{"compound": "a Si dangling bond (backed by two Ge and one O) near the interface of HfO2/SiO2 on Si0.75Ge0.25(001) strained to Si", "system": "0.4 Å into the Si0.75Ge0.25 from interface 4, the lower (001) face of Si0.75Ge0.25 against SiO2, total charge 0, reaction: among the atoms of Si• + H2S, a step that breaks Hf-S and forms Si-S and Hf-H", "method": "LC-ωPBE", "remark": "one path at one site in one model; a more direct path may be much lower; not checked against measurements", "energy of the transition state relative to the neutral dangling bond alone and H2S in the gas [eV]": 0.53}
{"compound": "the reaction H2* + Br* → HBr* + H* on N/Ti-terminated TiN(100)", "method": "harmonic transition-state theory on r²SCAN+rVV10//rev-vdW-DF2", "remark": "the same calculation in rev-vdW-DF2 missed its lab check on barriers; freeing the products takes more than this barrier; a reactant or product has no intact minimum", "log10 of the forward rate constant in s⁻¹ (200 °C, per site at unit coverages)": -8.2, "log10 of the forward rate constant in s⁻¹ (300 °C, per site at unit coverages)": -4.6, "log10 of the forward rate constant in s⁻¹ (400 °C, per site at unit coverages)": -2.1}